crystal; space group; case; theory; remark; result
monoclinic BiIn2LaTe6; Cm; -; rVV10; without LO-TO splitting; highest phonon wavenumber at q = 0 (without LO–TO splitting) 149 1/cm
tetragonal MgScIrPt; P4mm; -; r2SCAN; doubtful; average band velocity magnitude at EF 4.390 10⁵ m/s
orthorhombic W2CuPd3; Pmm2; -; HISS; -; atomic volume 14.2 A^3/atom
orthorhombic V3Al4; Immm; -; r²SCAN+D3(BJ)-ATM; -; enthalpy of formation -0.15 eV/atom
rhombohedral BeHg4S3Te2; R3m; -; PET-MAD-S 1.6 (machine-learned potential); -; softest optical mode frequency at q = 0 (negative if unstable) 17.68 1/cm
NaIn2Cl3; C2/m; -; r2SCAN; -; atomic volume 28.6 A^3/atom
orthorhombic IrCuAl2; Cmme; -; PBEsol; -; N(E) within ~0.2 eV of EF 0.082 states/eV per atom
LiAgO2; C2/c; -; PBEsol; -; "softest optical mode frequency at q = 0 (negative if unstable) 103.5 1/cm; mean electronic dielectric constant ε∞ 6.947; orientationally averaged refractive index in the long-wavelength limit 2.636"
cubic VMo; Pm-3m; -; r2SCAN; -; incompressibility 239 GPa
tetragonal Nb2AlMo; P4/mmm; -; PBEsol; -; room-temperature resistivity 40.2 μΩ·cm
trigonal Sc2AlN3; P-3m1; -; PBEsol; -; "C33 482.7 GPa; C44 146.5 GPa; ν_VRH 0.217; longitudinal wave velocity of the polycrystalline aggregate 10.05 km/s; S-wave velocity of the polycrystalline material 6.042 km/s; Debye temperature derived from elastic moduli 916.4 K"
Sn2Sb2Se5; Cm; -; B3LYP; -; atomic volume 33.6 A^3/atom
orthorhombic Sc5Al3N8; Pmmm; -; PET-OMAD-S (machine-learned potential); -; "Voigt–Reuss–Hill shear modulus 165.1 GPa; E_Hill 394.2 GPa; ν_VRH 0.194; longitudinal wave velocity of the polycrystalline aggregate 10.12 km/s; S-wave velocity of the polycrystalline material 6.234 km/s; Debye temperature derived from elastic moduli 944.0 K"
trigonal Ga4Al2As3P3; P3m1; -; PBEsol; -; "S-wave velocity of the polycrystalline material 3.273 km/s; Debye temperature derived from elastic moduli 389.7 K"
rhombohedral Zr3N2; R-3m; -2.4% uniaxial strain along [1-100]; r2SCAN; -; softest optical mode frequency at q = 0 (negative if unstable) 115.3 1/cm
hexagonal La3ZnAl3Si2; P-62m; -; PBEsol+SOC; -; N(E) within ~0.2 eV of EF 0.392 states/eV per atom
full-Heusler TiNi2Sn; -; -; LDA; -; "N(E) within ~0.2 eV of EF 0.632 states/eV per atom; average band velocity magnitude at EF 3.155 10⁵ m/s"
tetragonal CoPd; P4/mmm; -; EAM (force field); without LO-TO splitting; highest phonon wavenumber at q = 0 (without LO–TO splitting) 259 1/cm
Pb3MgSeTe3; Amm2; -; r2SCAN; -; calculated energy band gap 0.96 eV
cubic Pt6Ag2B; Fm-3m; -; PET-MAD-S 1.6 (machine-learned potential); -; "Voigt–Reuss–Hill shear modulus 43.85 GPa; E_Hill 121.9 GPa; C11 248.1 GPa; C12 153.9 GPa; C44 41.81 GPa; ν_VRH 0.390"
trigonal In2AlP2As; P3m1; -; r2SCAN; without LO-TO splitting; highest phonon wavenumber at q = 0 (without LO–TO splitting) 428 1/cm
Ba4GeP; P4/mmm; -; PET-MAD-S 1.6 (machine-learned potential); without LO-TO splitting; highest phonon wavenumber at q = 0 (without LO–TO splitting) 178 1/cm
cubic Mn2IrSn; F-43m; -; HSE06; not the ground state; softest optical mode frequency at q = 0 (negative if unstable) 112.5 1/cm
tetragonal BaMg2AgSi; I4mm; -; r2SCAN; -; ρλ along the c-axis 19.33 10⁻¹⁶ Ω m²